First-principles data

| compound | system | theory | remark | result |
|---|---|---|---|---|
| dissociation of adsorbed BH2OC(CH3)(CHC(CH3)(O)) into acac* and BH2* on Mo(110) | acac: acetylacetonate | RPBE//rev-vdW-DF2 | a lower, chelated state may have been missed | activation energy (E_a) relative to the adsorbed reactant state 0.53 eV |
| decomposition of surface-bound CCH2CHCC to surface-bound CCHCHCC and hydrogen adatom on Ir(100) | - | r²SCAN+rVV10//rev-vdW-DF2 | the same calculation in rev-vdW-DF2 missed its lab check | activation energy (E_a) relative to the adsorbed reactant state 0.83 eV |
| decomposition of surface-bound CHCHCHCHCC to surface-bound CCHCHCHCC and hydrogen adatom on Rh(100) | - | r²SCAN+rVV10//rev-vdW-DF2 | the same calculation in rev-vdW-DF2 missed its lab check | activation energy (E_a) relative to the adsorbed reactant state 0.61 eV |
| HCHO* → CH2* + O* on Ru(0001) precovered with 2.9 PF3/nm² | 1.02 nm² cell | rev-vdW-DF2 | this method missed its lab check on clean surfaces' barriers | activation energy (E_a) relative to the adsorbed reactant state 0.87 eV; transition-state energy relative to the separately adsorbed products 1.92 eV; E_TS(covered) − E_TS(clean), both relative to the gas phase 0.00 eV |